Simulation summary

crystal	system	method	remark	result
Ga_As substitutional defect near the Al2O3/In0.5Ga0.5As(001) interface (cation-terminated In0.5Ga0.5As face)	Al2O3 on the lower cation-terminated (001) side of In0.5Ga0.5As, interface 2, site 7.9 Å into the In0.5Ga0.5As with a coordination shell of 2 Ga and 2 In	TASK	one site in one model; one charge is only metastable; the same calculation in HSE06 missed its lab check	thermodynamic charge transition level ε(+1/0) referenced to the In0.5Ga0.5As valence band maximum -0.25 eV
single arsenic vacancy near the interface of fully strained In0.5Al0.5As on (001)-oriented In0.5Ga0.5As	8.1 angstroms inside the In0.5Al0.5As from interface 2, at a site with 2 Al and 2 In bonds	HISS	one site in one model; one charge is only metastable; the defect moves or rebonds away from this site; not converged with the cell's size; the same calculation in HSE06 missed its lab check	thermodynamic charge transition level ε(-1/-3) referenced to the In0.5Ga0.5As valence band maximum 1.38 eV
single indium vacancy near the interface of fully strained In0.5Ga0.5As on (001)-oriented InP	8.1 Å into the In0.5Ga0.5As from interface 1, site bonded to 4 As	TASK	one site in one model; the defect moves or rebonds away from this site; not converged with the cell's size; the same calculation in HSE06 missed its lab check	thermodynamic charge transition level ε(+1/-2) referenced to the In0.5Ga0.5As valence band maximum 0.29 eV